Calculated properties

Task: estimate the r2SCAN ΔSCF on r2SCAN+rVV10 geometries result for a surface Ga atom (bonded to 3 O, and to O of the adsorbate; 1.3 Å below the adsorbate-free surface's top heavy atom) beside intact adsorbed CO2 on amorphous InGaZnO4 with 6.9 OH per nm² (coverage 0.86 per nm²) (remark: its lab check passed, but had no case like this; one small patch, and a learned potential made the glass; the surface is metastable, as it has a lower form; its calibration, in a metal, may not carry over; at best metastable, as a reacted form is lower; a bond of the surface opens).
Answer: Ga 2p3/2 core-electron binding energy (CEBE) from the adsorbate-free substrate's vacuum level on a scale anchored to one measured line 1122.45 eV